Computed values

[r2SCAN+U] V₂TiO₆ (C2/m, No. 12): V/N = 12 Å^3/atom
[r²SCAN] VCaC (Cmcm, No. 63), NSP calculation: V/N = 21 Å^3/atom
[r²SCAN] In₂Pt₅Ba (I4/mmm, No. 139): V/N = 19 Å^3/atom
[r²SCAN] Al₃RuCr (P4mm, No. 99): V/N = 14 Å^3/atom
[r²SCAN] Ni2Pd5Sn (P4/mmm): V/N = 14 Å^3/atom
[r²SCAN] V₂Ba₂Se₅ (C2/m, No. 12): V/N = 29 Å^3/atom
[r2SCAN+U] MnCoYO₅ (C2/c, No. 15): V/N = 11 Å^3/atom
[r²SCAN] Ba3SrO3 (P4/nmm): V/N = 28 Å^3/atom